## clean Co(0001) compared with amorphous SiO$_{2}$ with an OH density of 4.1 nm⁻², initial uptake of tricarbonyl(trimethylenemethane)ruthenium after the inhibitor (dimethylamino)trimethylsilane (100 Pa; a full layer wherever it stays), precursor at 10 Pa
transition-state theory on optB88-vdW//r²SCAN+rVV10 (no better than guessing on published processes) results
remark: r2SCAN+rVV10 missed its lab check on sticking probabilities; first steps on ideal surfaces, not a film's selectivity; one patch of a glass that a learned potential made; the limits are for a further step that takes 1 s or no time; the reference surface relaxed to a lower form; the slab has a lower form; this approach missed its lab check on selectivity; uptake on Co(0001) is rough; uptake on SiO2 is rough
lower bound on the orders of magnitude by which uptake is faster on Co(0001) than on SiO$_{2}$ at 150 °C: 30.6
lower bound on the orders of magnitude by which uptake is faster on Co(0001) than on SiO$_{2}$ at 250 °C: 26.9
upper bound for the uptake rate on Co(0001) relative to that on SiO$_{2}$, as log10, at 150 °C: 35.1
upper bound for the uptake rate on Co(0001) relative to that on SiO$_{2}$, as log10, at 250 °C: 31.6